Simulation summary

When the polar orthorhombic Hf0.5Zr0.5O2 (Pca2_1) (101) surface (polar axis c, with water at a chemical potential of -1.0 eV from a free molecule's energy at 0 K, lowest termination found, mean of both sides, with H⁺ taken off on the polarization's positive face and H⁺ added on its negative one) is calculated with r²SCAN+rVV10 (remark: this method missed its lab check), the surface energy is 1.22 J/m².

We ran r²SCAN+rVV10 on the polar orthorhombic HfO2 (Pca2_1) (011) surface (polar axis c, with water at a chemical potential of -1.0 eV from a free molecule's energy at 0 K, lowest termination found, mean of both sides, with H⁺ taken off on the polarization's positive face and H⁺ added on its negative one) (remark: this method missed its lab check) and found that its surface energy is 1.20 J/m².

When the (110) surface of cubic (Fm-3m) ZrO2 (bare, lowest termination found) is calculated with r²SCAN+rVV10 (remark: not checked against measurements; keeps its phase only while its symmetry is held), the surface energy is 1.76 J/m².

We ran r²SCAN+rVV10 on the (112) surface of anatase (I41/amd) TiO2 (bare, lowest termination found) (remark: not checked against measurements) and found that its surface energy is 1.18 J/m².